Calculated properties

[DFT (PBE)] wurtzite cadmium(II) telluride (P63mc), (11-20)-oriented surface, 7.0 Å thick film: mean NN distance = 2.808 Å, slab thickness between the outermost nuclei = 5.017 Å, smallest interatomic separation = 2.786 Å
[DFT (PBE)] InGa2SbAs2 (P3m1), (11-20)-oriented surface, 8.6 Å thick film: mean NN distance = 2.548 Å, slab thickness between the outermost nuclei = 7.207 Å, smallest interatomic separation = 2.475 Å
[r2SCAN meta-GGA] IrPtGeSi (Pmn21), (1 0 0)-oriented surface, 10.8 Å thick film: mean NN distance = 2.393 Å, slab thickness between the outermost nuclei = 9.303 Å, smallest interatomic separation = 2.295 Å
[DFT (PBEsol)] SnBi (Cmce), (001) surface, 6.5 Å film: mean NN distance = 3.022 Å, slab thickness between the outermost nuclei = 4.387 Å, smallest interatomic separation = 2.978 Å
[PBE+D3(BJ)] SnPtSe4 (C2/m), sheet, 2 layers: mean NN distance = 2.560 Å, vertical distance between the top and bottom atoms = 8.537 Å, average interlayer distance d = 5.497 Å
[DFT (PBEsol)] rock-salt KCl (Fm-3m), (001) surface, 12.5 Å film: mean NN distance = 3.102 Å, slab thickness between the outermost nuclei = 9.377 Å, smallest interatomic separation = 3.091 Å
[DFT (PBEsol)] tetragonal germanium(IV) oxide, (0 0 1)-oriented surface, 7.2 Å thick film: mean NN distance = 1.831 Å, slab thickness between the outermost nuclei = 6.111 Å
[r2SCAN meta-GGA] ScGaN2 (P3m1), (11-20)-oriented surface, 8.4 Å thick film: mean NN distance = 1.949 Å, slab thickness between the outermost nuclei = 6.965 Å, smallest interatomic separation = 1.858 Å
[DFT (PBEsol)] Mn3Ir (P63/mmc), (0001)-oriented surface, 6.0 Å thick film (remark: doubtful): mean NN distance = 2.407 Å, slab thickness between the outermost nuclei = 3.925 Å, smallest interatomic separation = 2.376 Å
[DFT (PBEsol)] CaAlSi, slab model of the (11-20) surface, roughly 10 angstroms thick, using the ordered phase's crystallographic axes, outermost calcium atoms replaced by strontium: mean NN distance = 2.676 Å, vertical distance between the top and bottom atoms = 9.040 Å, nearest-neighbor distance between a substituted site and the rest of the film = 3.133 Å
[r2SCAN+D3(BJ)] HfTiS2Se2 (P2/m), 2D form, number of layers: 2: mean NN distance = 2.497 Å, vertical distance between the top and bottom atoms = 9.120 Å, average interlayer distance d = 6.000 Å
[DFT (PBEsol)] KSr2AsI2 (P-6m2), (11-20)-oriented surface, 4.5 Å thick film: mean NN distance = 3.141 Å, slab thickness between the outermost nuclei = 2.500 Å, smallest interatomic separation = 2.926 Å
[DFT (PBEsol)] 4H-metallic silver, (0001)-oriented surface, 11.7 Å thick film: mean NN distance = 2.854 Å, slab thickness between the outermost nuclei = 9.292 Å, smallest interatomic separation = 2.853 Å
[DFT (PBEsol)] Cd3SSe2 (Imm2), (0 1 0)-oriented surface, 6.4 Å thick film: mean NN distance = 2.541 Å, slab thickness between the outermost nuclei = 4.586 Å, smallest interatomic separation = 2.506 Å
[DFT (PBE)] L12 Fe3Pt (Pm-3m), (111) surface, 6.5 Å film: mean NN distance = 2.627 Å, slab thickness between the outermost nuclei = 4.338 Å, smallest interatomic separation = 2.612 Å
[DFT (PBE)] niobium monophosphide (P-6m2), (11-20)-oriented surface, 8.3 Å thick film: mean NN distance = 2.493 Å, slab thickness between the outermost nuclei = 6.638 Å, smallest interatomic separation = 2.451 Å